Calculated properties

We ran r2SCAN on AlMoB MAB phase(001) surface (7.7 Å thin film) and found that its work function Φ is 4.40 eV. We ran r2SCAN on the (110) surface of rock-salt TaC (Fm-3m) (11.0 Å film) and found that its work function Φ is 4.00 eV. Measurements on TaC (Fm-3m) find a work function of 3.8 eV. When a (11-20)-oriented film of Bi (thickness ~12 Å, In replacing the outermost Bi atoms) is calculated with HSE06 (remark: doubtful: this k-mesh is coarse for a metal), the work function Φ is 3.86 eV. When Zr₂Hf₂C₃N(11-20) surface (No. 166) (8.2 Å thin film) is calculated with LDA, the work function Φ is 3.33 eV. When a free-standing 2D crystal of FeCl₂ (No. 166) (number of layers: 2) is calculated with PBE, the work function Φ is 5.38 eV. When L11 CuPt(10-10) surface (No. 166) (6.2 Å thin film) is calculated with BLYP, the work function Φ is 4.85 eV. We ran PBEsol on rutile WO₂(001) surface (No. 136) (5.3 Å thin film) and found that its work function Φ is 3.85 eV. Experiment gives WO2 (P21/c) a work function of 4.95 eV. When bcc In(001) surface (9.3 Å thin film) is calculated with PBEsol, the work function Φ is 3.95 eV. Experiment gives In (I4/mmm) a work function of 4.09 eV (polycrystal, photoelectric effect). We ran LDA on the (110) surface of ScTaFeCo (P4mm) (8.7 Å film) and found that its work function Φ is 4.34 eV. When NiCoAs₂(001) surface (No. 58) (7.2 Å thin film) is calculated with PBEsol, the work function Φ is 5.04 eV. When the (10-10) surface of MgPdO2 (R-3m) (5.3 Å film) is calculated with PBEsol, the work function Φ is 5.16 eV. We ran PBE on antimony replacing sulfur (Sb_S) in a sheet of HfS₂ (7.14% Sb doping) and found that its work function Φ is 5.63 eV.